Computed values

| compound | case | functional | remark | ETS − [E(DB⁰) + E(H2, gas) + E(h⁺ at Si VBM)] [eV] | energy of the final state with respect to the bare neutral dangling bond, a free H2 molecule and a hole at the silicon valence band maximum [eV] |
|---|---|---|---|---|---|
| Si4O5N2/Si(001) | Si dangling bond (backed by three Si, a model of the Pb1 centre) near the interface, 1.0 Å into the Si from interface 2, total charge +1, reaction: Si-H + H in a bond of the channel → bare Si + H2 | HISS | one path at one site in one model; the H2 is bound to the site; the same calculation in HSE06 missed its lab check | 0.37 | -0.21 |
| Si dangling bond (three O back bonds) near the SiO2/Si(001) interface (model 2) | 2.6 Å into the amorphous SiO2 from interface 1, total charge +1, reaction: Si-H + H on an anion → bare Si + H2 | r2SCAN | one path at one site in one model; the same calculation in HSE06 missed its lab check | 0.39 | 0.16 |
| near-interface Si dangling bond (back bonds: 2 Si, 1 O) in HfSiO4 on Si(001) | 0.6 Å into the Si from interface 2, the lower (001) face of Si against HfSiO4, total charge +1, reaction: Si-H + H on an anion → bare Si + H2 | HISS | one path at one site in one model; the same calculation in HSE06 missed its lab check | -0.31 | -0.41 |